[r²SCAN] orthorhombic ytterbium palladium germanide Yb2PdGe6 in Amm2: average Yb Bader charge = 1.44 e, average Pd Bader charge = -0.87 e, average Ge Bader charge = -0.33 e
[r²SCAN] triclinic AlO4P in P-1: average Al Bader charge = 2.60 e, average P Bader charge = 3.95 e, average O Bader charge = -1.64 e
[r²SCAN] monoclinic CN5Zr6 in C2/m: average Zr Bader charge = 2.00 e, average C Bader charge = -2.23 e, average N Bader charge = -1.95 e
[r²SCAN] monoclinic HKO8P2Zr in P2/c: average K Bader charge = 0.90 e, average Zr Bader charge = 2.83 e, average H Bader charge = 0.67 e, average P Bader charge = 3.90 e, average O Bader charge = -1.53 e
[r²SCAN] tetragonal platinum nickel germanide Pt2NiGe in I4/mcm: average Pt Bader charge = -0.52 e, average Ni Bader charge = 0.31 e, average Ge Bader charge = 0.73 e
[r²SCAN] TiCo4Al3 in I4/mmm: average Ti Bader charge = 1.38 e, average Co Bader charge = -1.76 e, average Al Bader charge = 1.88 e
[r²SCAN] tetragonal intermetallic Fe2NiCu in P4mm: average Fe Bader charge = 0.16 e, average Ni Bader charge = -0.20 e, average Cu Bader charge = -0.12 e
[r²SCAN+rVV10] orthorhombic sodium lead tin sulfide Na2PbSnS4 in Pmn21: average Na Bader charge = 0.86 e, average Pb Bader charge = 1.05 e, average Sn Bader charge = 1.61 e, average S Bader charge = -1.09 e
[r²SCAN] tetragonal intermetallic VIr5Al4 in P4/mmm: average V Bader charge = 1.29 e, average Ir Bader charge = -2.09 e, average Al Bader charge = 2.29 e
[r²SCAN] tetragonal intermetallic RhPtGa2 in P4/mmm: average Rh Bader charge = -0.50 e, average Pt Bader charge = -0.95 e, average Ga Bader charge = 0.73 e
[r²SCAN+rVV10] monoclinic C14H10Ag2N2O9 in C2/c: average Ag Bader charge = 0.65 e, average C Bader charge = 0.27 e, average O Bader charge = -0.90 e, average N Bader charge = 0.37 e, average H Bader charge = 0.22 e
[r²SCAN] orthorhombic intermetallic V2Rh3Ir3 in Pmmm: average V Bader charge = 1.36 e, average Rh Bader charge = -0.31 e, average Ir Bader charge = -0.60 e
[r²SCAN+rVV10] orthorhombic SiP2 in Pnma: average Si Bader charge = 2.00 e, average P Bader charge = -1.00 e
[r²SCAN] orthorhombic intermetallic Y3Ni3In in Cmcm: average Y Bader charge = 1.51 e, average Ni Bader charge = -1.26 e, average In Bader charge = -0.75 e
[r²SCAN] orthorhombic intermetallic Y5Pt2In4 in Pbam: average Y Bader charge = 1.58 e, average Pt Bader charge = -1.97 e, average In Bader charge = -0.99 e
[r²SCAN+rVV10] monoclinic AsCd2Cl2 in P21/c: average Cd Bader charge = 0.87 e, average As Bader charge = -0.41 e, average Cl Bader charge = -0.66 e